TPSS gives Al₃PSb₂ (space group P3m1, trigonal) a theoretical direct band gap of 0.498 eV.

TPSS predicts that SiSn (space group P-6m2) (-2.4% biaxial strain in the (0001) plane) has a volume of 26.6 Å³ per atom.

DFT-PBE gives Rb₂Te (space group Fm3̄m, cubic) (same cell size and shape as Rb₂Se) a theoretical direct band gap of 2.544 eV.

DFT-PBEsol gives half-Heusler ScNiSb (space group F-43m) (+1% biaxial strain in the (111) plane, other dimensions held) (remark: doubtful: the gap is so narrow that the bands may be inverted) a CBM effective mass of 0.81 mₑ.